Computed values

Hf2NTi2 (Cmmm); SG4; θ_D from the mean sound velocity 280.7 K
Cd3V (Pm-3m); PBEsol; θ_D from the mean sound velocity 209.6 K
Al2CS (P-4m2); PBEsol; θ_D from the mean sound velocity 665.1 K
AlGa4InLa2Pd2 (Pmm2); HSE06; θ_D from the mean sound velocity 286.7 K